Simulation summary

[HSE] m-hafnium oxide, S-on-O substitution neighboring a Nb-on-Hf substitution (S_O–Nb_Hf), charge -1, spin 1, on the O site with 3 Hf at a mean 2.08 Å, about C1 symmetry, nucleus: Hf with 6 O at 2.03 to 2.26 Å and 1 S at 2.53 Å, 3.48 Å from the atom with the most spin (remark: hardly checked against measurements for such a metal; the isotropic part lacks core polarization): isotropic ¹⁷⁷Hf hyperfine coupling a = 13.8 MHz, axial ¹⁷⁷Hf hyperfine coupling b (A∥ = a + 2b) = 0.42 MHz